Simulation summary

crystal, symmetry, case, method, remark, result
ScNbPd14, P4/mmm, "neutral Pd vacancy (site 1 of 5), 32-atom cell, from the pure elements", HSE06, doubtful: it includes the strain energy of another functional's geometry, defect formation energy 1.5 eV
Ba5Sr2, R-3m, "(11-20) surface, 10.2 Å film", r2SCAN, -, density of states within about 0.2 eV of the Fermi level 1.271 states/eV per atom
(100)-oriented HfPtSr surface, "P4/nmm, tetragonal", film 9.3 angstroms in thickness, r2SCAN+SOC, doubtful: it includes the strain energy of another functional's geometry, surface energy 1.2 J/m²
Ba₅Sr₄, "I4/mmm, tetragonal", "neutral Sr self-interstitial (Srᵢ), 27-atom supercell, Ba-rich conditions", r2SCAN, -, defect formation energy 1.8 eV
(101̄0)-oriented Ir₃Mg₂Sb surface, "P3̄m1, trigonal", film 11.5 angstroms in thickness, r2SCAN+SOC, doubtful: it includes the strain energy of another functional's geometry, surface energy 1.6 J/m²
(100)-oriented RuYZn₂ surface, "I4/mmm, tetragonal", film 8.0 angstroms in thickness, OFR2, doubtful: it includes the strain energy of another functional's geometry, surface energy 1.4 J/m²
VW5Mo6, Immm, -, HISS, -, density of states within about 0.4 eV of the Fermi level 0.335 states/eV per atom
(010)-oriented CaCuIrLa surface, "Amm2, orthorhombic", film 10.1 angstroms in thickness, PBEsol, -, density of states within about 0.2 eV of the Fermi level 0.693 states/eV per atom
AlGaN₂, -, "(010) thin film, t ≈ 8 Å, outermost Ga atoms replaced with In", HSE06, -, calculated band gap 2.4 eV
Ga₅IrSc₃, "P6̄2m, hexagonal", -, HSE06, -, calculated band gap 0.0 eV
(101)-oriented Al₆Ta surface, "I4/mmm, tetragonal", film 8.4 angstroms in thickness, HSE06, -, calculated band gap 0.0 eV
Hg2Zn6S5Se3, R3m, "neutral S vacancy (site 2 of 5), 48-atom cell, from the pure elements", r2SCAN, -, defect formation energy 2.3 eV
Al₅Ti, "C2/m, monoclinic", -, PBEsol, -, calculated band gap 0.0 eV
AsIrOY, "P4/nmm, tetragonal", "Sn dopant on an Ir site (Sn_Ir), substituted fraction x = 1/8", r2SCAN+D3(BJ)-ATM+SOC, -, density of states within about 0.4 eV of the Fermi level 0.255 states/eV per atom
AgInO₈SSe, "Cm, monoclinic", -, PBEsol, -, mean electron mass 0.46 electron masses
AuAgF6, P312, "Cu substituting for Ag, 1 in 6", r2SCAN+D3(BJ)-ATM, -, substitution energy -0.8 eV
(110)-oriented AlMn₂W surface, "Fm3̄m, cubic", film 8.3 angstroms in thickness, PBEsol, -, surface energy 2.9 J/m²
YZr2Ga, -, "(110) film, about 8 Å thick (on the ordered crystal's own axes)", MS-PBEl, -, density of states within about 0.2 eV of the Fermi level 1.103 states/eV per atom
(100)-oriented BIr surface, "P4/nmm, tetragonal", film 17.1 angstroms in thickness, HSE06, doubtful: it includes the strain energy of another functional's geometry, surface energy 2.5 J/m²
AsIn₂P, "P3m1, trigonal", "Si dopant on a P site (Si_P) (site 3 of 4), substituted fraction x = 1/12", PBEsol, doubtful, net spin moment of the cell 0.172 μB; largest spin moment on one atom 0.022 μB
Eu2Cu3AuGe4, C222, -, SevenNet-l3i5 (machine-learned potential), -, volume 19 Å³ per atom
AuCuIn₂Te₄, "I4̄2m, tetragonal", "Cd dopant on an In site (Cd_In), substituted fraction x = 1/8", r2SCAN+D4, -, calculated gap between filled and empty levels 0.000 eV
FeCl4, Cmmm, "neutral Cl vacancy (2-fold site), 40-atom cell, Fe-rich", rVV10, -, defect formation energy 0.0 eV
PtSiZr₄, "P4/mcc, tetragonal", "neutral Pt self-interstitial (Ptᵢ), 24-atom supercell", PBEsol, -, density of states within about 0.4 eV of the Fermi level 0.911 states/eV per atom